Simulation summary

PBEsol+DMFT run on CrB-type VB (#63) finished: largest lasting moment of a d shell in the paramagnet = 0.082 μB, largest instantaneous moment of a d shell = 1.764 μB, mass enhancement of the quasiparticles = 1.179
PBEsol+DMFT run on RuSbAs (#14) finished: largest lasting moment of a d shell in the paramagnet = 0.094 μB, largest instantaneous moment of a d shell = 1.447 μB, mass enhancement of the quasiparticles = 1.103
PBEsol+DMFT run on ScMnAsO (#129), +0.5% biaxial strain parallel to (001) finished: largest lasting moment of a d shell in the paramagnet = 3.214 μB, largest instantaneous moment of a d shell = 3.454 μB
PBEsol+DMFT run on inverse Heusler Mn2FeGa (#216), biaxially strained by -3% in the (001) plane, cell otherwise fixed finished: largest lasting moment of a d shell in the paramagnet = 2.577 μB, largest instantaneous moment of a d shell = 2.984 μB
PBEsol+DMFT run on SrMn2P2 (#69) finished: largest lasting moment of a d shell in the paramagnet = 1.325 μB, largest instantaneous moment of a d shell = 2.295 μB, mass enhancement of the quasiparticles = 2.840
PBEsol+DMFT run on MnPd2 (#12) (remark: not the ground state) finished: largest lasting moment of a d shell in the paramagnet = 4.090 μB, largest instantaneous moment of a d shell = 4.167 μB
PBEsol+DMFT run on Sr2Ni3P4 (#115) finished: largest lasting moment of a d shell in the paramagnet = 0.094 μB, largest instantaneous moment of a d shell = 0.993 μB, mass enhancement of the quasiparticles = 1.254
PBEsol+DMFT run on Na2TiTeO6 (R3) finished: largest lasting moment of a d shell in the paramagnet = 0.000 μB, largest instantaneous moment of a d shell = 1.150 μB
PBEsol+DMFT run on MnHgCl2 (#12), biaxially strained by +2.4% in the (010) plane, cell otherwise fixed finished: largest lasting moment of a d shell in the paramagnet = 4.859 μB, largest instantaneous moment of a d shell = 4.873 μB
PBEsol+DMFT run on Sr2K2NiO2S2 (#139) finished: largest lasting moment of a d shell in the paramagnet = 1.874 μB, largest instantaneous moment of a d shell = 1.909 μB
PBEsol+DMFT run on NbZrTa2N4 (#25), at the lattice parameters of HfZrTa2N4 finished: largest lasting moment of a d shell in the paramagnet = 0.068 μB, largest instantaneous moment of a d shell = 1.580 μB, mass enhancement of the quasiparticles = 1.020
PBEsol+DMFT run on Ti3S5Te (#157) finished: largest lasting moment of a d shell in the paramagnet = 0.000 μB, largest instantaneous moment of a d shell = 1.462 μB, mass enhancement of the quasiparticles = 1.078
PBEsol+DMFT run on CoPt2Ni2 (#107) finished: largest lasting moment of a d shell in the paramagnet = 1.364 μB, largest instantaneous moment of a d shell = 1.801 μB, mass enhancement of the quasiparticles = 2.595
PBEsol+DMFT run on PdAu3 (#139) finished: largest lasting moment of a d shell in the paramagnet = 0.011 μB, largest instantaneous moment of a d shell = 0.623 μB, mass enhancement of the quasiparticles = 1.013
PBEsol+DMFT run on YRh3Ga2 (P6/mmm) finished: largest lasting moment of a d shell in the paramagnet = 0.047 μB, largest instantaneous moment of a d shell = 1.182 μB, mass enhancement of the quasiparticles = 1.086
PBEsol+DMFT run on Nb3Mn2Fe (#123) finished: largest lasting moment of a d shell in the paramagnet = 0.751 μB, largest instantaneous moment of a d shell = 1.853 μB, mass enhancement of the quasiparticles = 1.690
PBEsol+DMFT run on Ni2AuGa (#225) finished: largest lasting moment of a d shell in the paramagnet = 0.088 μB, largest instantaneous moment of a d shell = 0.980 μB, mass enhancement of the quasiparticles = 1.428
PBEsol+DMFT run on Co3Ag2Ni (C2/m) finished: largest lasting moment of a d shell in the paramagnet = 1.117 μB, largest instantaneous moment of a d shell = 1.705 μB, mass enhancement of the quasiparticles = 3.160
PBEsol+DMFT run on ScFeO3 (#38) (remark: not the ground state) finished: largest lasting moment of a d shell in the paramagnet = 4.641 μB, largest instantaneous moment of a d shell = 4.673 μB
PBEsol+DMFT run on PtRhB2 (#119) finished: largest lasting moment of a d shell in the paramagnet = 0.086 μB, largest instantaneous moment of a d shell = 1.252 μB, mass enhancement of the quasiparticles = 1.088
PBEsol+DMFT run on Ni2PtPd (#123) finished: largest lasting moment of a d shell in the paramagnet = 0.437 μB, largest instantaneous moment of a d shell = 1.065 μB, mass enhancement of the quasiparticles = 1.973
PBEsol+DMFT run on Heusler TaNi2Al, +0.5% biaxial strain parallel to (001) finished: largest lasting moment of a d shell in the paramagnet = 0.061 μB, largest instantaneous moment of a d shell = 1.018 μB, mass enhancement of the quasiparticles = 1.194
PBEsol+DMFT run on Hf4Co (#87), pressurized to 6 GPa finished: largest lasting moment of a d shell in the paramagnet = 0.320 μB, largest instantaneous moment of a d shell = 1.465 μB, mass enhancement of the quasiparticles = 1.125
PBEsol+DMFT run on RuCo2Ni2 (#166), +1.6% biaxial strain parallel to (0001) finished: largest lasting moment of a d shell in the paramagnet = 1.034 μB, largest instantaneous moment of a d shell = 1.713 μB, mass enhancement of the quasiparticles = 2.429